{"formula": "Au6GeBi2 (10-10) surface", "sg": "P-3m1, No. 164", "case": "10.1 Å film", "xc": "HSE06 hybrid DFT", "remark": "doubtful: it includes the strain energy of another functional's geometry", "surface energy [J/m2]": 0.51}
{"formula": "CaAg2GaS4", "sg": "I-42m", "case": "(100) surface, 10.2 Å film", "xc": "r2SCAN meta-GGA", "surface energy [J/m2]": 0.44}
{"formula": "MgCdZnTe3", "sg": "Imm2", "case": "(010) surface, 8.9 Å film", "xc": "r2SCAN meta-GGA", "surface energy [J/m2]": 0.31}
{"formula": "SrCa3Rh (001) surface", "sg": "P-1, No. 2", "case": "14.1 Å film", "xc": "SCAN+rVV10", "remark": "doubtful: it includes the strain energy of another functional's geometry", "surface energy [J/m2]": 0.54}
{"formula": "hcp Sn", "sg": "P63/mmc", "case": "(11-20) surface, 10.1 Å film", "xc": "r2SCAN meta-GGA", "surface energy [J/m2]": 0.33, "experiment": "Sn (I41/amd): mean surface energy = 0.68 J/m² (solid at melting point)"}
{"formula": "RuBiAs", "sg": "P21/c", "case": "(001) surface, 9.0 Å film", "xc": "HSE06 hybrid DFT", "remark": "doubtful: it includes the strain energy of another functional's geometry", "surface energy [J/m2]": 0.98}
{"formula": "Fe8Al3", "sg": "R-3m", "case": "(10-11) surface, 3.4 Å film", "xc": "SevenNet-l3i5 (machine-learned potential)", "surface energy [J/m2]": 2.48}
{"formula": "ordered PbSe0.6Te0.4 (010) surface", "sg": "Immm, No. 71", "case": "12.5 Å film", "xc": "PET-OMat-S (machine-learned potential)", "surface energy [J/m2]": 0.09}
{"formula": "USbS", "sg": "P4/nmm", "case": "(100) surface, 4.0 Å film", "xc": "SevenNet-l3i5 (machine-learned potential)", "surface energy [J/m2]": 0.55}
{"formula": "VMo2 (010) surface", "sg": "P2_1/m, No. 11", "case": "10.9 Å film", "xc": "r2SCAN+SOC", "remark": "doubtful: it includes the strain energy of another functional's geometry", "surface energy [J/m2]": 3.03}
{"formula": "CrB-type YSi (001) surface", "sg": "Cmcm, No. 63", "case": "11.4 Å film", "xc": "r2SCAN+D3(BJ)-ATM", "surface energy [J/m2]": 1.37}
{"formula": "CoPdSn2 (10-10) surface", "sg": "P-3m1, No. 164", "case": "10.2 Å film", "xc": "r2SCAN meta-GGA", "remark": "doubtful: it includes the strain energy of another functional's geometry", "surface energy [J/m2]": 1.21}
{"formula": "CsRbAuP (010) surface", "sg": "Ama2, No. 40", "case": "7.6 Å film", "xc": "DFT (PBEsol)", "surface energy [J/m2]": 0.35}
{"formula": "LaY4Ag (110) surface", "sg": "P4/mmm, No. 123", "case": "10.1 Å film", "xc": "mBEEF", "remark": "doubtful: it includes the strain energy of another functional's geometry", "surface energy [J/m2]": 0.82}
{"formula": "Co3Al2Si", "sg": "P4/mmm", "case": "(110) surface, 7.9 Å film", "xc": "r2SCAN meta-GGA", "surface energy [J/m2]": 2.04}
{"formula": "TiTaMn (110) surface", "sg": "I4mm, No. 107", "case": "10.7 Å film", "xc": "HISS", "remark": "doubtful: it includes the strain energy of another functional's geometry", "surface energy [J/m2]": 2.94}